Formula	Method	Remark	ΔE_seg (reference: most stable solute site in bulk Ir, negative = segregation favored) [eV]
F diffusion along the Σ5 (001) twist grain boundary in fcc Ir	RPBE	the same calculation in r2SCAN missed its lab check	-1.46